First-principles data

AuIn2 [No. 160] / PW91 / density of states within about 0.2 eV of the Fermi energy: 0.441 states/eV per atom / mean carrier speed at the Fermi energy: 10.57 10⁵ m/s
Fe3GeMo3Sn [No. 6] / DFT (PBE) / total magnetic moment per atom: 0.8 μB/atom
Zn3CdS2SeTe [Cm], +1.5% biaxial strain in the (001) plane, other dimensions held / r2SCAN meta-GGA / mean nearest-neighbor separation: 2.451 Å / shortest bond length from Te to its first coordination sphere: 2.599 Å / longest Te bond length in the first coordination shell: 2.747 Å
Br2H2K2Sr [No. 123], at 8 GPa / r2SCAN+D3(BJ) / (V − V0)/V0: -26.11 %